First-principles data

beta-Ge3N4 (space group P6_3/m, #176), under biaxial strain of +1% in the (0001) plane | PBE | lattice constant a 8.211 Å | lattice constant c 3.101 Å | density 5.024 g/cm³ | mean distance to the nearest neighbour 1.861 Å | shortest distance from N to its first shell of neighbours 1.861 Å | longest distance from N to its first shell of neighbours 1.877 Å; vs measured: unstrained Ge3N4 (phase not stated): density 5.25 g/cm³ (300 K); unstrained Ge3N4 (β, P63/m): a = 8.028, c = 3.077 Å
silver scandium selenide (AgScSe2) (space group I4_1/amd, #141) | PBE | lattice constant a 5.487 Å | lattice constant c 12.07 Å | density 5.679 g/cm³ | mean distance to the nearest neighbour 2.718 Å; vs measured: AgScSe2 (orthorhombic, AgErSe2 type, P212121): density 5.33 g/cm³ (X-ray density)
ordered Mg0.5Zn0.5O (space group C2/m, #12) | r2SCAN | lattice constant a 9.943 Å | lattice constant b 2.999 Å | lattice constant c 5.183 Å | density 5.312 g/cm³ | mean distance to the nearest neighbour 2.108 Å | β of the conventional cell 100.0 °
ordered Sc0.5In0.25Al0.25N (space group R-3m, #166), +2% uniaxial deformation along [0001] | PBEsol | lattice constant a 3.134 Å | lattice constant c 30.97 Å | density 5.443 g/cm³ | mean distance to the nearest neighbour 2.198 Å | shortest distance from Sc to its first shell of neighbours 2.216 Å | longest distance from Sc to its first shell of neighbours 2.240 Å
PbSi2Ge3 (space group C222, #21), under biaxial strain of +1.5% in the (010) plane | PBE | lattice constant a 5.926 Å | lattice constant b 17.32 Å | lattice constant c 5.979 Å | density 5.209 g/cm³ | mean distance to the nearest neighbour 2.510 Å | shortest distance from Pb to its first shell of neighbours 2.708 Å
CoNiAl2 (space group P4/mmm), at 6 GPa | PBEsol | lattice constant a 2.795 Å | lattice constant c 5.713 Å | density 6.386 g/cm³ | mean distance to the nearest neighbour 2.432 Å
Zr3CN2 (space group C2/m, #12), ordering with C2/m symmetry, 44% of pairs unlike | r2SCAN | lattice constant a 17.00 Å | lattice constant b 3.275 Å | lattice constant c 5.678 Å | density 6.991 g/cm³ | mean distance to the nearest neighbour 2.299 Å | β of the conventional cell 109.5 °
MgTe3 (space group P-421m) | PBEsol (remark: doubtful) | lattice constant a 7.772 Å
ordered Ta0.5Nb0.5STe (space group P-6m2, #187), under biaxial strain of +1.5% in the (0001) plane | PBE+D3(BJ) | lattice constant a 3.497 Å | lattice constant c 12.16 Å | density 7.650 g/cm³ | mean distance to the nearest neighbour 2.640 Å | shortest distance from Te to its first shell of neighbours 2.774 Å | longest distance from Te to its first shell of neighbours 2.774 Å
ZrTiO4 (space group P2/c) | PBE | lattice constant a 5.520 Å | lattice constant b 5.536 Å | lattice constant c 5.834 Å | density 4.277 g/cm³ | mean distance to the nearest neighbour 1.964 Å | β of the conventional cell 117.8 °; vs measured: ZrTiO4 (orthorhombic, Pbcn): density 5.15 g/cm³ (theoretical density from unit cell)
zinc blende CdS (space group F-43m, #216), pressurized to 4 GPa | PBEsol | lattice constant a 5.724 Å | density 5.118 g/cm³ | mean distance to the nearest neighbour 2.478 Å | shortest distance from Cd to its first shell of neighbours 2.478 Å | longest distance from Cd to its first shell of neighbours 2.478 Å | change in volume -5.515 %; vs measured: CdS (cubic, F-43m) at ambient pressure: density 4.82 g/cm³; CdS (zincblende, F-43m) at ambient pressure: a = 5.82 Å (300 K)
thulium iron phosphide (Tm3FeP3) (space group C2/m, #12) | PBE | lattice constant a 10.49 Å | lattice constant b 3.825 Å | lattice constant c 13.80 Å | β of the conventional cell 112.0 °